Computed values

At the DFT-PBEsol level, NbWCN [No. 156] shows an E_form of -0.69 eV atom⁻¹.